Mg5Pd [P31m]
functional: DFT (r2SCAN)
lattice constant a: 5.290 Å
lattice constant c: 4.811 Å

Ga2AlAs3 [R3], indium substituting for aluminum (In_{Al}) (site 2 of 2), on 1 of 4 sublattice sites
functional: DFT (r2SCAN)
lattice constant a: 6.966 Å
lattice constant c: 19.89 Å
mean distance from the doped site to its 4 nearest neighbours: 2.605 Å
change in volume per atom: 1.855 %

La2Ni3IrSn4 [C222], Al substituting for Sn (site 2 of 3), 1 in 12
functional: DFT (PBEsol)
lattice constant a: 6.230 Å
lattice constant b: 6.230 Å
lattice constant c: 10.29 Å
mean distance from the doped site to its 4 nearest neighbours: 2.478 Å
change in volume per atom: -1.066 %

Ti2InN [P63/mmc], Rh substituting for In, 1 in 8
functional: DFT (r2SCAN)
lattice constant a: 3.061 Å
lattice constant c: 13.89 Å
mean distance from the doped site to its 12 nearest neighbours: 2.978 Å
change in volume per atom: -1.531 %

Cu2ZnSnS4 [Pmn21], Si substituting for Sn, 1 in 4
functional: hybrid DFT (HSE06)
lattice constant a: 7.583 Å
lattice constant b: 6.629 Å
lattice constant c: 6.289 Å
mean distance from the doped site to its 4 nearest neighbours: 2.159 Å
change in volume per atom: -2.351 %

LaNi6Ge4 [P-6m2]
functional: DFT (r2SCAN)
lattice constant a: 6.786 Å
lattice constant c: 3.858 Å

Ir3Ga2Al [P4/mmm]
functional: DFT (r2SCAN)
lattice constant a: 3.011 Å
lattice constant c: 9.068 Å

RbCo2Se2 [I4/mmm], S substituting for Se, 1 in 10
functional: DFT (PBEsol)
lattice constant a: 3.806 Å
lattice constant c: 13.54 Å
mean distance from the doped site to its 4 nearest neighbours: 2.159 Å
change in volume per atom: -1.020 %

nickel oxide [R-3m]
functional: DFT (PBEsol)
lattice constant a: 2.923 Å
lattice constant c: 7.087 Å
measured: a = 4.18 Å (NaCl type, rhombohedrally distorted)

Ba3ScNb2O9 [P-3m1], Cs substituting for Ba (site 2 of 2), 1 in 6
functional: DFT (PBEsol)
lattice constant a: 5.789 Å
lattice constant c: 7.105 Å
mean distance from the doped site to its 12 nearest neighbours: 2.944 Å
change in volume per atom: 0.628 %

MnPd9Au2 [P4/mmm], zinc substituting for gold (Zn_{Au}), on 1 of 4 sublattice sites
functional: DFT (r2SCAN)
lattice constant a: 3.918 Å
lattice constant c: 11.84 Å
mean distance from the doped site to its 12 nearest neighbours: 2.762 Å
change in volume per atom: -1.112 %

Hf3Ta3NbC7 [I4mm], phosphorus substituting for carbon (P_{C}) (site 1 of 7), x_P = 7.14%
functional: DFT (r2SCAN)
lattice constant a: 3.247 Å
lattice constant c: 32.03 Å
mean distance from the doped site to its 6 nearest neighbours: 2.361 Å
change in volume per atom: 3.378 %

Ca5InGa2 [I4/mcm], zinc substituting for gallium (Zn_{Ga}), x_Zn = 25%
functional: DFT (r2SCAN)
lattice constant a: 8.087 Å
lattice constant c: 14.87 Å
mean distance from the doped site to its nearest neighbour: 2.462 Å
change in volume per atom: -0.040 %

Zn3SSeTe [Imm2]
functional: DFT (r2SCAN)
lattice constant a: 4.060 Å
lattice constant b: 4.061 Å
lattice constant c: 17.07 Å

Zr5Al2Sn [Fmmm], titanium substituting for zirconium (Ti_{Zr}) (14-fold site), on 1 of 20 sublattice sites
functional: DFT (r2SCAN)
lattice constant a: 10.39 Å
lattice constant b: 10.40 Å
lattice constant c: 12.56 Å
mean distance from the doped site to its 14 nearest neighbours: 3.164 Å
change in volume per atom: -0.878 %

Mg2ZnSn5O8 [Pmm2]
functional: r²SCAN+rVV10
lattice constant a: 5.452 Å
lattice constant b: 5.456 Å
lattice constant c: 8.840 Å

CdHg2Zn2Se5 [Cm], Al substituting for Zn (site 1 of 2), 1 in 6
functional: DFT (r2SCAN)
lattice constant a: 7.296 Å
lattice constant b: 4.217 Å
lattice constant c: 17.66 Å
mean distance from the doped site to its 4 nearest neighbours: 2.463 Å
change in volume per atom: 1.269 %

Ag4Cu [Pmmm]
functional: DFT (r2SCAN)
lattice constant a: 2.835 Å
lattice constant b: 3.910 Å
lattice constant c: 14.60 Å
density: 10.16 g/cm³
mean distance to the nearest neighbour: 2.767 Å
shortest distance between two atoms: 2.659 Å

ordered TaW0.5Mo2.5N4 [P3m1], phosphorus substituting for nitrogen (P_{N}) (site 3 of 8), x_P = 4.17%
functional: DFT (r2SCAN)
lattice constant a: 2.878 Å
lattice constant c: 23.16 Å
mean distance from the doped site to its 6 nearest neighbours: 2.326 Å
change in volume per atom: 1.972 %

NaAgV2O4F4 [P2/c], zirconium substituting for vanadium (Zr_{V}), on 1 of 8 sublattice sites
functional: hybrid DFT (HSE06)
lattice constant a: 10.42 Å
lattice constant b: 6.005 Å
lattice constant c: 5.002 Å
mean distance from the doped site to its 5 nearest neighbours: 2.037 Å
change in volume per atom: 1.463 %

Ir3Co4Pt [P4mm]
functional: DFT (PBEsol)
lattice constant a: 2.643 Å
lattice constant c: 14.22 Å

NbMo3SSe7 [P3m1], antimony substituting for sulfur (Sb_{S}), on 1 of 4 sublattice sites
functional: r²SCAN+rVV10
lattice constant a: 3.341 Å
lattice constant c: 25.84 Å
mean distance from the doped site to its 3 nearest neighbours: 2.742 Å
change in volume per atom: 0.587 %

HfSn3S4Se4 [P1]
functional: r²SCAN+D3(BJ)
lattice constant a: 6.482 Å
lattice constant b: 7.172 Å
lattice constant c: 7.173 Å

ZnMoO4 [P21/c], Nb substituting for Mo, 1 in 4
functional: DFT (PBEsol)
lattice constant a: 5.998 Å
lattice constant b: 10.29 Å
lattice constant c: 11.86 Å
mean distance from the doped site to its 4 nearest neighbours: 1.835 Å
change in volume per atom: 1.313 %

cubic CaSiO3 perovskite [Pm-3m], Be substituting for Si, 1 in 7
functional: DFT (r2SCAN)
lattice constant a: 3.582 Å
mean distance from the doped site to its 6 nearest neighbours: 1.857 Å
change in volume per atom: 0.954 %

MnAu14Ge [Amm2]
functional: DFT (PBEsol)
lattice constant a: 9.359 Å
lattice constant b: 5.812 Å
lattice constant c: 9.942 Å

ordered Sn0.5Ge0.5O2 [Cmmm], arsenic substituting for oxygen (As_{O}) (next to 2 Ge and 1 Sn), on 1 of 16 sublattice sites
functional: DFT (r2SCAN)
lattice constant a: 6.478 Å
lattice constant b: 6.874 Å
lattice constant c: 3.114 Å
mean distance from the doped site to its 3 nearest neighbours: 2.349 Å
change in volume per atom: 8.315 %

La2Au4ZnGa3 [P-4m2], Li substituting for Ga (5-fold site), 1 in 12
functional: DFT (r2SCAN)
lattice constant a: 4.480 Å
lattice constant c: 10.35 Å
mean distance from the doped site to its 5 nearest neighbours: 2.596 Å
change in volume per atom: -0.094 %

β1-Cu3Al, zinc substituting for copper (Zn_{Cu}) (next to 8 Cu), x_Zn = 16.7%
functional: DFT (r2SCAN)
lattice constant a: 5.825 Å
mean distance from the doped site to its 8 nearest neighbours: 2.530 Å
change in volume per atom: 2.205 %

WPd6In [P4/mmm]
functional: DFT (r2SCAN)
lattice constant a: 3.940 Å
lattice constant c: 7.973 Å
density: 12.57 g/cm³
mean distance to the nearest neighbour: 2.739 Å
mean distance from In to its 12 nearest neighbours: 2.851 Å

NpTe [Pm-3m], Br substituting for Te, 1 in 16
functional: DFT (PBEsol)
lattice constant a: 3.692 Å
mean distance from the doped site to its 8 nearest neighbours: 3.224 Å
change in volume per atom: -0.247 %

trivanadium silicide [C2]
functional: DFT (r2SCAN)
lattice constant a: 10.52 Å
lattice constant b: 9.343 Å
lattice constant c: 4.833 Å